DFT results

Crystal, Space group, System, Method, Remark, Result
tetragonal BaMg2Ge2, I4/mmm, dilute Rh dopant, DFT (r2SCAN), it replaces Ge; with a chemical potential of -0.59 eV for the replaced atom, heat of solution from its element -0.46 eV
monoclinic DyNi2B2(310) surface, C2/c, "outermost layer NiB2, subsurface Dy", DFT (r2SCAN), -, work function 4.0 eV
rhombohedral Hf2MnFe3(0001) surface, R-3m, "outermost layer a half-occupied layer of Hf, subsurface 3 Fe", DFT (r2SCAN), -, work function 3.4 eV
rhombohedral NiCr3(SO4)6(10-11) surface, R3, "outermost layer O (out of SO), subsurface Ni, S (out of SO) and 2 O", DFT (r2SCAN), -, work function 5.4 eV
monoclinic La3Y13O24(21-1) surface, C2, "outermost layer 3 O, subsurface 6 O, from the bulk band edges", DFT (r2SCAN), -, electron affinity 1.6 eV
MgScGaO4, Imma, interstitial H, r2SCAN with HSE06 band edges, -, transition level above valence band (+1/-1) 4.17 eV; transition level below conduction band (+1/-1) 0.61 eV
Ba3B6O11F2, P21, "neutral O vacancy, site 2a at 0.18 0.76 0.62, O-rich", DFT (r2SCAN), -, unrelaxed formation energy 6.98 eV; change of net moment 0.0 μB
tetragonal SrTiO3, I4/mcm, "neutral Ti vacancy, Ti-rich", DFT (r2SCAN), -, formation energy 14.2 eV
rhombohedral Hf2PtAl3(10-11) surface, R-3m, "outermost layer Hf, subsurface Al", DFT (r2SCAN), -, work function 3.8 eV
Cr2SiO4, Fddd, "(111) surface, ending in Cr over O, from the bulk band edges", hybrid DFT (HSE06), -, ionization energy 5.6 eV
orthorhombic TmNiSi2(001) surface, Cmcm, "outermost layer TmNiSi2, subsurface TmNiSi2", DFT (r2SCAN), -, work function 4.2 eV
orthorhombic SrCuScSe2S, Cmcm, "sulfur-site vacancy, in the growth that favours it most", r2SCAN with HSE06 band edges, further charges may be stable, formation energy with Fermi level at valence band top (charge +2) 1.10 eV; formation energy with Fermi level at valence band top (charge +1) 1.91 eV; formation energy with Fermi level at valence band top (charge 0) 2.36 eV